{"compound": "MoF2 + H⁻ channel of DEA to gaseous MoHF2", "method": "ωB97M-V//ωB97X-D3(BJ)", "remark": "not checked against measurements", "0 K thermochemical limit for the reaction [eV]": 1.94}
{"compound": "dissociative attachment process e + CClI3 → I + CClI2⁻ in the gas phase", "method": "ωB97M-V//ωB97X-D3(BJ)", "remark": "not checked against measurements", "0 K thermochemical limit for the reaction [eV]": -0.73}